* AgGaISr2 (space group No. 160): DFT-PBEsol phonon-limited electrical resistivity at 300 K in the lowest-resistivity direction 31.07 μΩ-cm, ρ_max/ρ_min over crystal directions 33.12, Ziman resistivity ρe-ph at T = 77 K 9.30 μΩ-cm, temperature coefficient of the phonon-limited resistivity at 300 K 0.35 % per K, electron mean free time in the Drude model at 300 K 11.0 fs, DFT-PBEsol intraband plasma frequency 3.12 eV
* H3InLa2Si (space group No. 38): DFT-r2SCAN atomic volume 17 Å³/atom